Simulation summary

1. tetragonal HfCo2P2 (space group I4/mmm): MACE-MPA-0 (machine-learned potential) formation energy from the elements -0.85 eV per atom
2. trigonal BaMnWO6 (space group P312): BEEF-vdW formation energy from the elements -2.36 eV per atom